Computed values

PtRuZr₂Sb₂ in I4̄2d by DFT-r2SCAN (remark: signs depend on the cell's orientation) -> electronic contribution to the electro-optic coefficient r63 -0.78 pm/V, electronic contribution to the electro-optic coefficient r41 -0.78 pm/V
ordered Ga₀.₅Al₀.₅Te in P6̄m2 by r²SCAN and r²SCAN+rVV10 (remark: signs depend on the cell's orientation) -> electronic contribution to the electro-optic coefficient r22 2.28 pm/V
HgIn4P4S in R3m by r²SCAN and r²SCAN+rVV10 (remark: signs depend on the cell's orientation) -> electronic contribution to the electro-optic coefficient r22 2.87 pm/V, electronic contribution to the electro-optic coefficient r51 2.65 pm/V, electronic contribution to the electro-optic coefficient r13 2.72 pm/V, electronic contribution to the electro-optic coefficient r33 -3.78 pm/V
Sr₅B₃O₉Cl in C222₁ by DFT-r2SCAN (remark: signs depend on the cell's orientation) -> electronic contribution to the electro-optic coefficient r41 0.25 pm/V, electronic contribution to the electro-optic coefficient r52 0.25 pm/V, electronic contribution to the electro-optic coefficient r63 0.25 pm/V
MgZnTe2 in P3m1 by r²SCAN and r²SCAN+rVV10 (remark: signs depend on the cell's orientation) -> electronic contribution to the electro-optic coefficient r33 -2.66 pm/V, electronic contribution to the electro-optic coefficient r22 1.75 pm/V, electronic contribution to the electro-optic coefficient r13 1.19 pm/V, electronic contribution to the electro-optic coefficient r51 1.23 pm/V
ZnGeSe2 in P3m1 by r²SCAN and r²SCAN+rVV10 (remark: signs depend on the cell's orientation) -> electronic contribution to the electro-optic coefficient r51 2.30 pm/V, electronic contribution to the electro-optic coefficient r33 4.15 pm/V, electronic contribution to the electro-optic coefficient r22 -1.88 pm/V, electronic contribution to the electro-optic coefficient r13 1.98 pm/V
AlGaZnTe₄ in I4̄ by r²SCAN and r²SCAN+rVV10 (remark: signs depend on the cell's orientation) -> electronic contribution to the electro-optic coefficient r63 -3.99 pm/V, electronic contribution to the electro-optic coefficient r41 -3.93 pm/V, electronic contribution to the electro-optic coefficient r51 0.49 pm/V, electronic contribution to the electro-optic coefficient r13 0.50 pm/V
La2MoO6 in I-42m by DFT-r2SCAN (remark: signs depend on the cell's orientation) -> electronic contribution to the electro-optic coefficient r41 0.16 pm/V, electronic contribution to the electro-optic coefficient r63 0.16 pm/V
CaSO4 in P6422 by DFT-r2SCAN (remark: signs depend on the cell's orientation) -> electronic contribution to the electro-optic coefficient r41 0.00 pm/V
ordered Cd₀.₅Zn₀.₅Te in Cm by r²SCAN and r²SCAN+rVV10 (remark: signs depend on the cell's orientation) -> electronic contribution to the electro-optic coefficient r11 -4.36 pm/V, electronic contribution to the electro-optic coefficient r42 3.59 pm/V, electronic contribution to the electro-optic coefficient r23 3.63 pm/V, electronic contribution to the electro-optic coefficient r31 2.61 pm/V, electronic contribution to the electro-optic coefficient r53 2.63 pm/V, electronic contribution to the electro-optic coefficient r33 -2.16 pm/V
CaLaAsS in R3m by r²SCAN and r²SCAN+rVV10 (remark: signs depend on the cell's orientation) -> electronic contribution to the electro-optic coefficient r33 -2.55 pm/V, electronic contribution to the electro-optic coefficient r13 0.47 pm/V, electronic contribution to the electro-optic coefficient r22 -1.31 pm/V, electronic contribution to the electro-optic coefficient r51 0.54 pm/V
3R-molybdenum sulfide selenide by r²SCAN and r²SCAN+rVV10 (remark: signs depend on the cell's orientation) -> electronic contribution to the electro-optic coefficient r33 -3.17 pm/V, electronic contribution to the electro-optic coefficient r22 0.02 pm/V, electronic contribution to the electro-optic coefficient r13 0.02 pm/V, electronic contribution to the electro-optic coefficient r51 0.04 pm/V